1. Li6NO5I (F-43m): GGA-PBEsol lowest Γ-point phonon frequency excluding acoustic modes (imaginary reported as negative) 131.2 cm⁻¹, relative permittivity ε_r (electronic contribution, averaged over directions) 3.240, mean long-wavelength refractive index 1.800, birefringence (n_e − n_o) 0.000
2. TiGeO4 (I-4m2, No. 119), under biaxial strain of +2% in the (001) plane: r²SCAN calculated lowest direct band-gap energy E_dir 3.036 eV
3. TaTi5Rh2 (P-4m2): HSE03+SOC calculated E_g 0.00 eV
4. Al5P2Sb3 (I-4m2, No. 119): HSE calculated lowest direct band-gap energy E_dir 1.348 eV
5. InAl3AsSb3 (R3m, No. 160): GGA-PBEsol formation energy per atom -0.15 eV/atom
6. La7In (Fm-3m), +4.5% uniaxial strain along [110], other dimensions held: PET-MAD-S 1.6 (machine-learned potential) E_strain 8.471 meV/atom, longitudinal stress in uniaxial tension (+) or compression (−) 1.736 GPa
7. V6Mo3ZnRu2 (Immm, No. 71): MACE-MPA-0 (machine-learned potential) (remark: without LO-TO splitting) highest-frequency Γ mode without LO–TO splitting 270 cm⁻¹
8. Mg6ZnSi (Pm-3): r²SCAN electron-phonon coupling constant λ 0.518, electronic MFP λ_e (T = 300 K) 7.739 nm
9. Ta3HfC4 (Pmmm, No. 47): LDA N(E) within ~0.2 eV of E_F 0.314 states/eV per atom
10. MgScPtAg (F-43m, No. 216): r²SCAN atomic volume 17.6 A^3/atom
11. GeSi2 (I-4m2, No. 119), +2.4% strain along [001], no Poisson relaxation: PET-OMAD-S (machine-learned potential) E_strain 4.645 meV/atom, longitudinal stress in uniaxial tension (+) or compression (−) 2.975 GPa
12. Mg2Cd2S3Se (P3m1, No. 156): PET-OMat-S (machine-learned potential) bulk modulus B 51 GPa
13. Mg2Si2Bi3Sb (C2): GGA-PBEsol lowest Γ-point phonon frequency excluding acoustic modes (imaginary reported as negative) 24.33 cm⁻¹
14. Y2IrNi3 (R-3m): r²SCAN lattice parameter a 5.044 Å, unit cell dimension c 12.87 Å, mass per unit volume 9.591 g/cm³, mean nearest-neighbour (NN) spacing 2.682 Å
15. Ba3Sr3O2S4 (Cm, No. 8): HSE formation energy per atom -2.33 eV/atom
16. BaMg2As2 (I4/mmm, No. 139): r²SCAN mass per unit volume 4.318 g/cm³, mean nearest-neighbour (NN) spacing 2.851 Å, lattice parameter a 4.328 Å, unit cell dimension c 13.79 Å, ⟨d_NN⟩ (As site, 4-fold coordination) 2.665 Å